When gaseous Sb(OMe)3 (name: trimethoxoantimony) is calculated with ωB97X-D3(BJ), the zero-point energy is 3.430 eV.
We ran DD-PBE0 on HSE06 geometries on As on Si's site next to a vacancy of Si in 4H-SiC (P63mc) (4H polytype, charge -2, spin 1/2, on the quasi-cubic site of Si and the quasi-cubic site of Si, about C1 symmetry, nucleus: Si with 4 C at 1.84 to 1.90 Å, 1.84 Å from the atom with the most spin) and found that its net spin on the atom (in its Voronoi cell) is 0.014 electrons.
We ran HSE06 (partly with r2SCAN force constants) + T-matrix and Boltzmann transport on the point defect C(O) in B1 magnesium oxide (charge state +4, off-site C (interstitial–vacancy-like), free-carrier scattering neglected, defect concentration 1×10²⁰ cm⁻³) (remark: the same calculation in r2SCAN missed its lab check on dopants that give free carriers; the defect's scattering is probably a little low) and found that its lattice thermal conductivity at 300 K (with only the defect's force-constant change) is 32.9 W/(m K).
When the initial uptake of MoCl5 after the inhibitor trimethoxy(phenyl)silane (100 Pa; a layer with a one-molecule gap in each cell wherever it stays) on bare Mo(110) versus amorphous SiO2 with 4.1 OH per nm² (precursor at 10 Pa) is calculated with transition-state theory on optB88-vdW//r2SCAN+rVV10 (no better than guessing on published processes) (remark: r2SCAN+rVV10 missed its lab check on sticking probabilities; first steps on ideal surfaces, not a film's selectivity; one patch of a glass that a learned potential made; the slab has a lower form; this approach missed its lab check on selectivity; uptake on Mo(110) may be too high; uptake on SiO2 may be too low), the log10 of the uptake rate on Mo(110) over that on SiO2 (250 °C) is 3.1.
We ran ωB97X-D3(BJ) on gaseous MoCl4(PMe3)⁺ (doublet, cation of: tetrachloro(trimethylphosphine)molybdenum) and found that its shortest Mo-Cl distance (center to ligand) is 2.153 Å, its longest Mo-Cl distance (center to ligand) is 2.245 Å, its Mo-P distance is 2.503 Å, its smallest Cl-Mo-Cl angle is 88 degrees, its largest Cl-Mo-Cl angle is 134 degrees and its smallest Cl-Mo-P angle is 78 degrees.
We ran r2SCAN on r2SCAN+rVV10 geometries on a C atom (bonded to 2 H, and to N of the surface) of intact adsorbed CH2 on NH2/NH-terminated β-Si3N4(0001) with 6.0 NH2 nm⁻² and 6.0 NH nm⁻² (coverage = 0.67/nm2) (remark: at best metastable, as a reacted form is lower) and found that its Bader charge of C (ground state) is -0.03 e, its Bader charge of C (with the core hole, counting its charge) is -0.71 e and its adsorbate's gain of Bader electrons with the core hole (which overstates the charge transfer) is 0.64.
When an F atom (bonded to 3 Ru of the surface; one of 3 alike) of reacted ClF3 (split into Cl (on Ru) and 3 × F (on Ru)) on pristine Ru(0001) (coverage = 0.99/nm2) is calculated with r2SCAN ΔSCF on r2SCAN+rVV10 geometries (remark: not checked against measurements; other products may be lower), the core-level F 1s binding-energy shift (relative to F bonded to Cl in gaseous ClF3, the mean over its unlike such atoms, after adding the adsorbate-free surface's work function) is -4.94 eV, the initial-state part of the F 1s shift (relative to F bonded to Cl in gaseous ClF3, the mean over its unlike such atoms, after adding the adsorbate-free surface's work function) is -1.44 eV and the final-state (screening) part of the F 1s shift (relative to F bonded to Cl in gaseous ClF3, the mean over its unlike such atoms, after adding the adsorbate-free surface's work function) is -3.50 eV.
When CoCp(CO)2 adsorbed on Ge(100)-(2×1), with one H on each dimer atom (coverage 0.78 per nm², intact) is calculated with HSE06-D3//r2SCAN+rVV10 (remark: not checked against measurements), the adsorption energy (negative if bound) is -0.54 eV.
We ran DD-RSH-CAM on the point defect In(Sc) in cubic scandium oxide (Ia-3, #206) (site 8a, first coordination shell 6 × O, average site–O distance 2.12 Å) (remark: this charge state isn't settled) and found that its distance from the In atom to its nearest neighbour, O (charge -2) is 2.46 Å and its displacement of the In atom from the lattice site (charge -2) is 0.47 Å.
We ran r2SCAN+rVV10 on layered hexagonal phase of AlN containing zinc at 25% and titanium at 25% of the cation sites, constrained to stay flat (relaxed lattice parameters and positions (zero stress), one Al24Zn12Ti12N48 SQS, no configurational averaging) and found that its effective coordination number of Al is 4.5, its mean bond length of Al is 1.951 Å, its effective coordination number of Zn is 4.6, its mean bond length of Zn is 2.077 Å, its effective coordination number of Ti is 4.5 and its mean bond length of Ti is 1.974 Å.
When the gas-phase ion-pair formation e⁻ + SnCl4(NMe3) → SnCl4⁻ + NMe3⁺ + e⁻ is calculated with ωB97M-V//ωB97X-D3(BJ) (remark: not checked against measurements), the thermochemical threshold energy at 0 K is 6.10 eV.
When a two-atom system of uncharged Kr and Ru in free space (most stable electronic state found, E = 0 for the dissociated atoms) is calculated with scalar-relativistic r2SCAN (remark: not checked against measurements), the interaction energy (2.4 Å apart) is 0.702 eV, the interaction energy (2.6 Å apart) is 0.306 eV, the interaction energy (2.8 Å apart) is 0.127 eV, the interaction energy (3 Å apart) is 0.044 eV and the interaction energy (3.25 Å apart) is 0.000 eV.
We ran r2SCAN on the O(i)–Al(Zn) complex in InGaZnO4 (IGZO) (P2/m, #10) (row-ordered Ga/Zn, charge state -1, at the O site coordinated by 2 Ga (1.89–1.90 Å) and 2 Zn (1.99–2.34 Å)) (remark: such values missed their lab check, which had only other elements) and found that its initial-state Zn 2p binding-energy shift from the perfect crystal (one atom 2.3 Å from the defect's centre) is -0.48 eV, its initial-state Ga 2p binding-energy shift from the perfect crystal (one atom 2.5 Å from the defect's centre) is -0.66 eV, its initial-state Ga 2p binding-energy shift from the perfect crystal (one atom 2.6 Å from the defect's centre) is -0.57 eV, its initial-state Zn 2p binding-energy shift from the perfect crystal (one atom 3.2 Å from the defect's centre) is -0.80 eV and its initial-state Zn 2p binding-energy shift from the perfect crystal (one atom 3.3 Å from the defect's centre) is -0.48 eV.
When a vacancy of Ta in Ta (Im-3m) (in the lowest form on its migration path) is calculated with RPBE (remark: the same calculation in PBEsol missed its lab check), the relaxation volume is -8.1 Å³.
We ran r2SCAN+rVV10 on a C atom (in C2H7NSi; bonded to 3 H and N; one of 2 alike) of the adsorbed product of the step O-SiH(NMe2)2* + H → O-SiH(NMe2)* + HNMe2 (earlier: SiH(NMe2)3 binds at O-H and loses NMe2 as HNMe2) on (101) face of alpha-cristobalite SiO2 carrying 4.9 hydroxyls per square nanometre as single silanols (coverage = 0.61/nm2) (remark: the product may have lower forms) and found that its shortest bond length C-H is 1.09 Å, its longest bond length C-H is 1.10 Å, its bond length C-N is 1.47 Å and its height above the adsorbate-free surface's top heavy atom is 1.6 Å.
We ran optB88-vdW//r2SCAN+rVV10 on an inhibitor layer of butanethiol (bound by BuSH + OH* → C4H9S* + H2O) on hydroxylated monoclinic ZrO2(-111), with 4.5 bridging OH per nm² (1.33 nm² cell) (remark: r2SCAN+rVV10 missed its lab check on layers' densities and losses) and found that its saturation coverage (until sites run out or further molecules gain over 0.6 eV less than the first) is 3.8 molecules per nm².
We ran DD-PBE0 on HSE06 geometries on the Zn(Si)–Ge(Si) complex in diamond cubic silicon (charge -1, spin 1/2, about Cs symmetry, nucleus: Zn with 3 Si at 2.35 Å and 1 Ge at 2.55 Å, part of the defect, 2.55 Å from the atom with the most spin) (remark: sensitive to the k-mesh; the isotropic part lacks core polarization) and found that its isotropic ⁶⁷Zn hyperfine coupling a is -5.25 MHz and its axial ⁶⁷Zn hyperfine coupling b (A∥ = a + 2b) is 8.80 MHz.
When gaseous As(SiH3)2⁻ (singlet, anion of: bis(silyl)arsenic) is calculated with ωB97X-D3(BJ), the Hirshfeld charge on the As atom is -0.49 e and the Hirshfeld charge on each silyl ligand is -0.26 e.
When a C atom (in CO; bonded to O, and to 3 Rh of the surface; one of 2 alike) of reacted Mo(CO)6 (split into C4MoO4 (on Rh) and 2 × CO (on Rh)) on pristine Rh(111) (coverage = 1.01/nm2) is calculated with RPBE ΔSCF on r2SCAN+rVV10 geometries (remark: not checked against measurements; other products may be lower), the core-level C 1s binding-energy shift (relative to C bonded to O and Mo in gaseous hexacarbonylmolybdenum, after adding the adsorbate-free surface's work function) is -2.90 eV.
We ran transition-state theory on rev-vdW-DF2//r2SCAN+rVV10 on the reaction Ru(tmm)(CO)3 → C7H5O3Ru* + H* (by C-H scission; Ru(tmm)(CO)3 = tricarbonyl(trimethylenemethane)ruthenium) at a full inhibitor layer of acetic acid (bound by AcOH → C2H3O2* + ½ H2; 6.8 per nm²), less one molecule per cell, on bare Co(0001) (1.47 nm² cell, gas at 10 Pa) (remark: not checked against measurements; an unconfirmed saddle; assumes that the H is carried off; the inhibitors move aside, over an unknown barrier; the top may be a constrained point on the way into the layer; with estimated vibrations) and found that its log10 of the net rate per site in s⁻¹, ignoring competing reactions (150 °C) is -12.6, its log10 of the net rate per site in s⁻¹, ignoring competing reactions (250 °C) is -10.5 and its log10 of the net rate per site in s⁻¹, ignoring competing reactions (350 °C) is -9.0.
We ran optB88-vdW//r2SCAN+rVV10 on the reaction Hf(NMe2)4 → Hf(NMe2)3* + NMe2* (Hf(NMe2)4 = tetrakis(dimethylamido)hafnium) at a full inhibitor layer of (dimethylamino)trimethylsilane (bound by SiMe3(NMe2) → SiC5H14N* + ½ H2; 2.0 per nm²) on bare W(110) surface (1.48 nm² surface unit cell) (remark: not checked against measurements; an unconfirmed saddle; other bonds change too; the inhibitors move aside, over an unknown barrier) and found that its transition-state energy (relative to the separated reactants) is 1.08 eV, its activation barrier (from the adsorbed state) is 1.97 eV and its shift of the transition-state energy by the inhibitor (inhibited less uninhibited surface, each at its best site) is 4.04 eV.
When the gas-phase dissociative electron attachment e⁻ + Sn(allyl) → Sn⁻ + allyl is calculated with PBE0-D3(BJ)//ωB97X-D3(BJ) (remark: not checked against measurements), the thermochemical threshold energy at 0 K is 0.80 eV.
We ran HSE06 on a vanadium atom occupying a Ti lattice site in anatase (titanium dioxide) (lowest-energy configuration for each charge state) (remark: the supercell may bias an open shell's anisotropy; not checked against measurements) and found that its change in formation energy at a hydrostatic volume change of -1.5% (charge 0) is -21 meV, its change in formation energy at a hydrostatic volume change of +1.5% (charge 0) is 16 meV, its change in formation energy at -2% biaxial strain in the (001) plane (charge 0) is -19 meV, its change in formation energy at +2% biaxial strain in the (001) plane (charge 0) is -1 meV, its change in formation energy at -1% strain under uniaxial stress along [100] in the most favourable orientation (charge 0) is -25 meV and its change in formation energy at +1% strain under uniaxial stress along [100] in the most favourable orientation (charge 0) is -18 meV.
We ran r2SCAN on HSE06 geometries on the point defect Ru(i) in m-hafnium oxide (charge -1, spin 1/2, about C1 symmetry, nucleus: O with 3 Hf at 2.03 to 2.12 Å, 2.85 Å from the atom with the most spin) (remark: this charge is never the stable one) and found that its quadrupole coupling eQVzz/h of ¹⁷O is -0.62 MHz and its net spin on the atom (in its Voronoi cell) is 0.048 electrons.